DFT results

Compound & Method & Remark & Differential O adsorption energy at the final coverage [eV] & E$_{ads}$,avg(O) [eV] \\
\hline
oxygen adsorbed on Co(0001) after dosing 30 L O$_2$ at 400 K & BEEF-vdW (VASP) & - & -2.04 & -2.31 \\
oxygen adsorbed on +2%-strained Ru(0001) after dosing 30 L O$_2$ at 400 K & the mean of r²SCAN and BEEF-vdW & - & -2.01 & -2.48 \\
oxygen adsorbed on Rh(111) after dosing 30 L O$_2$ at 200 K & r²SCAN (VASP) & - & -1.55 & -1.94 \\
oxygen on W(110), after 3 L of O2 at 350 K & the mean of r²SCAN and BEEF-vdW & - & -4.08 & -4.13 \\
chemisorbed O on 1 ML Mo/W(110) after dosing 3 L of O$_2$ at 350 K & the mean of r²SCAN and BEEF-vdW & - & -4.02 & -4.23 \\
oxygen on a monolayer of Pd on Au(111), after 30 L of O2 at 200 K & r²SCAN (VASP) & - & -1.45 & -1.45 \\
oxygen adsorbed on Nb(110) after dosing 300 L O$_2$ at 600 K & the mean of r²SCAN and BEEF-vdW & a bulk oxide is more stable & -3.55 & -4.30 \\
oxygen on Ti(0001), after 870 L of O2 at 250 K & r²SCAN (VASP) & - & -4.74 & -5.74 \\
oxygen adsorbed on Ta(110) after dosing 300 L O$_2$ at 600 K & the mean of r²SCAN and BEEF-vdW & a saddle wasn't confirmed & -3.79 & -4.51 \\
chemisorbed O on 1 ML Pd/Pt(111) after dosing 300 L of O$_2$ at 600 K & r²SCAN (VASP) & - & -1.45 & -1.45 \\
oxygen adsorbed on Ir(111) after dosing 30 L O$_2$ at 200 K & BEEF-vdW (VASP) & - & -1.14 & -1.29 \\
chemisorbed O on 1 ML Ru/Re(0001) after dosing 1.5 L of O$_2$ at 200 K & the mean of r²SCAN and BEEF-vdW & a saddle wasn't confirmed & -2.24 & -2.52 \\